compound  space group  case  method  remark  result
CaMgGe  P-62m  electrons  HSE06 + SOC  -  Seebeck coefficient at 600 K and a carrier concentration of 1e+18 cm⁻³ -237 μV K⁻¹; Seebeck coefficient at 600 K and a carrier concentration of 1e+19 cm⁻³ -206 μV K⁻¹; Seebeck coefficient at 600 K and a carrier concentration of 1e+20 cm⁻³ -141 μV K⁻¹
zinc-blende HgSe  F-43m  electrons  HSE06 + SOC  -  Seebeck coefficient at 600 K and a carrier concentration of 1e+18 cm⁻³ -66 μV K⁻¹; Seebeck coefficient at 600 K and a carrier concentration of 1e+19 cm⁻³ -78 μV K⁻¹
BaSi2P2  P42mc  electrons  r2SCAN + SOC  The undoped crystal's own electrons and holes change the coefficient by 10 μV/K or more up to 10¹⁸ per cm³ at 900 K, and the second set's often at heavier doping and lower temperature too. Those values hang on the gap, and on giving electrons and holes the same relaxation time. r2SCAN usually makes a gap too narrow. HSE06 gives these bands a gap of 1.33 eV  Seebeck coefficient at 600 K and a carrier concentration of 1e+18 cm⁻³ -649 μV K⁻¹; Seebeck coefficient at 600 K and a carrier concentration of 1e+19 cm⁻³ -451 μV K⁻¹; Seebeck coefficient at 600 K and a carrier concentration of 1e+20 cm⁻³ -258 μV K⁻¹; Seebeck coefficient at 600 K and a carrier concentration of 1e+21 cm⁻³ -88 μV K⁻¹
Be8Na6O11  P-1  electrons as charge carriers  r2SCAN + SOC  -  Seebeck coefficient at 600 K and a carrier concentration of 1e+18 cm⁻³ -515 μV K⁻¹; Seebeck coefficient at 600 K and a carrier concentration of 1e+19 cm⁻³ -319 μV K⁻¹; Seebeck coefficient at 600 K and a carrier concentration of 1e+20 cm⁻³ -140 μV K⁻¹
Bi2Sr4O  I4/mmm  hole carriers  HSE06 + SOC  -  Seebeck coefficient at 600 K and a carrier concentration of 1e+18 cm⁻³ 493 μV K⁻¹; Seebeck coefficient at 600 K and a carrier concentration of 1e+19 cm⁻³ 301 μV K⁻¹; Seebeck coefficient at 600 K and a carrier concentration of 1e+20 cm⁻³ 135 μV K⁻¹
TaAlCa2O6  P21/c  electrons as charge carriers  HSE06 + SOC  -  Seebeck coefficient at 600 K and a carrier concentration of 1e+18 cm⁻³ -699 μV K⁻¹; Seebeck coefficient at 600 K and a carrier concentration of 1e+19 cm⁻³ -502 μV K⁻¹; Seebeck coefficient at 600 K and a carrier concentration of 1e+20 cm⁻³ -309 μV K⁻¹; Seebeck coefficient at 600 K and a carrier concentration of 1e+21 cm⁻³ -144 μV K⁻¹
BaTeF6  Fdd2  holes  r2SCAN + SOC  The holes are so heavy that they may hop rather than move in bands, which the calculation assumes  Seebeck coefficient at 600 K and a carrier concentration of 1e+18 cm⁻³ 815 μV K⁻¹; Seebeck coefficient at 600 K and a carrier concentration of 1e+19 cm⁻³ 617 μV K⁻¹; Seebeck coefficient at 600 K and a carrier concentration of 1e+20 cm⁻³ 418 μV K⁻¹; Seebeck coefficient at 600 K and a carrier concentration of 1e+21 cm⁻³ 218 μV K⁻¹
GeNb3S6  P63/mcm  electrons as charge carriers  r2SCAN + SOC  The undoped crystal's own electrons and holes change the coefficient by 10 μV/K or more up to 10²¹ per cm³ at 300 K, up to 10²¹ at 600 K and up to 10²¹ at 900 K, and the second set's often at heavier doping and lower temperature too. Those values, of which some even have their sign reversed, hang on the overlap, and on giving electrons and holes the same relaxation time. r2SCAN can close a real gap. HSE06 gives these bands no gap  Seebeck coefficient at 600 K and a carrier concentration of 1e+18 cm⁻³ 26 μV K⁻¹; Seebeck coefficient at 600 K and a carrier concentration of 1e+19 cm⁻³ 26 μV K⁻¹; Seebeck coefficient at 600 K and a carrier concentration of 1e+20 cm⁻³ 27 μV K⁻¹; Seebeck coefficient at 600 K and a carrier concentration of 1e+21 cm⁻³ 32 μV K⁻¹
rhombohedral TiBaO3  -  electrons as charge carriers  r2SCAN + SOC  -  Seebeck coefficient at 600 K and a carrier concentration of 1e+18 cm⁻³ -770 μV K⁻¹; Seebeck coefficient at 600 K and a carrier concentration of 1e+19 cm⁻³ -572 μV K⁻¹; Seebeck coefficient at 600 K and a carrier concentration of 1e+20 cm⁻³ -376 μV K⁻¹; Seebeck coefficient at 600 K and a carrier concentration of 1e+21 cm⁻³ -192 μV K⁻¹
half-Heusler YPdSb  F-43m  holes  r2SCAN + SOC  The undoped crystal's own electrons and holes change the coefficient by 10 μV/K or more up to 10¹⁸ per cm³ at 300 K, up to 10¹⁹ at 600 K and up to 10²⁰ at 900 K, and the second set's often at heavier doping and lower temperature too. Those values hang on the gap, and on giving electrons and holes the same relaxation time. HSE06 gives these bands a gap of 0.34 eV  Seebeck coefficient at 600 K and a carrier concentration of 1e+18 cm⁻³ 58 μV K⁻¹; Seebeck coefficient at 600 K and a carrier concentration of 1e+19 cm⁻³ 146 μV K⁻¹; Seebeck coefficient at 600 K and a carrier concentration of 1e+20 cm⁻³ 120 μV K⁻¹
SnO  Pca21  electrons as charge carriers  r2SCAN + SOC  -  Seebeck coefficient at 600 K and a carrier concentration of 1e+18 cm⁻³ -619 μV K⁻¹; Seebeck coefficient at 600 K and a carrier concentration of 1e+19 cm⁻³ -422 μV K⁻¹; Seebeck coefficient at 600 K and a carrier concentration of 1e+20 cm⁻³ -237 μV K⁻¹; Seebeck coefficient at 600 K and a carrier concentration of 1e+21 cm⁻³ -100 μV K⁻¹
Ge4Se3S  Pmn21  hole carriers  HSE06 + SOC  -  Seebeck coefficient at 600 K and a carrier concentration of 1e+18 cm⁻³ 628 μV K⁻¹; Seebeck coefficient at 600 K and a carrier concentration of 1e+19 cm⁻³ 431 μV K⁻¹; Seebeck coefficient at 600 K and a carrier concentration of 1e+20 cm⁻³ 240 μV K⁻¹; Seebeck coefficient at 600 K and a carrier concentration of 1e+21 cm⁻³ 97 μV K⁻¹